DFT results

BiBO3 (P21/c), C on O's site, site 4e at 0.43 0.61 0.33 | r2SCAN with HSE06 band edges | transition level above valence band (0/-2) 2.28 eV | transition level below conduction band (0/-2) 2.15 eV
Zn4P6N12Te (I-43m), at 300 K | r²SCAN | frequency below which heat is carried in 100 nm grains (50%) 131 cm-1 | frequency below which heat is carried in 100 nm grains (90%) 453 cm-1
monoclinic Au2CsI8U (C2/m) | r2SCAN+rVV10 | quadrupole coupling size (Au) 449 MHz | highest NQR line (Au) 225 MHz
NdBi(PO<sub>4</sub>)<sub>2</sub> (I-4m2, #119) | HSE06 (remark: 4f levels left out) | calculated band gap with spin-orbit coupling 4.88 eV | calculated least direct gap with spin-orbit coupling 4.91 eV